DFT results

Crystal; Space group; Method; Remark; Result
La4CoPdI2; P2/m; r²SCAN+rVV10; -; formation enthalpy -0.9 eV/atom
Ta6Nb5Ir; Immm; r²SCAN; -; "single-crystal elastic constant C11 273 GPa; single-crystal elastic constant C12 153 GPa; single-crystal elastic constant C13 186 GPa; single-crystal elastic constant C22 303 GPa; single-crystal elastic constant C23 157 GPa; single-crystal elastic constant C33 284 GPa"
GaTaBr6; C2/m; r²SCAN+rVV10; -; average electron effective mass 0.72 m₀
K2MnV4O12; P21/c; r²SCAN+U; -; "hole effective mass along the c axis 2.7 m₀; hole effective mass along the b axis 2.9 m₀"
TlSmS2; R-3m; HSE06; 4f levels left out; calculated energy band gap 2.2 eV
Ce4N2Te2S; C2/m; r²SCAN; -; Fermi-level density of states g(EF) in the presence of SOC 0.79 per eV per atom
CaAl12; I4/mmm; r²SCAN; -; "single-crystal elastic constant C11 136 GPa; single-crystal elastic constant C12 45.2 GPa; single-crystal elastic constant C13 55.3 GPa; single-crystal elastic constant C33 117 GPa; single-crystal elastic constant C44 31.7 GPa; single-crystal elastic constant C66 23.0 GPa"
EuZnH4; Pnma; r²SCAN; -; magnetic moment per atom 1.2 μ_B/atom
indium sulfide bromide; P21/c; r²SCAN+rVV10; -; formation enthalpy -0.9 eV/atom
Ca2Rh5InB2; P4/mbm; r²SCAN; -; "zz component of the Ca electric-field-gradient tensor in its principal axis system 4.67 ×10²¹ V/m²; asymmetry parameter η of the Ca EFG tensor 0.32; magnitude of e²qQ/h at the Ca site 4.61 MHz; highest NQR transition frequency for Ca 0.978 MHz; zz component of the In electric-field-gradient tensor in its principal axis system 7.78 ×10²¹ V/m²; asymmetry parameter η of the In EFG tensor 0.00"
Ca5Pd4; Pnma; r²SCAN; -; D(EF) 0.36 per eV per atom
BaSr4S5; Immm; r²SCAN+rVV10; -; "energy above the convex hull 14 meV atom⁻¹; E_coh per atom 5.01 eV/atom; theoretical density 3.80 g/cc"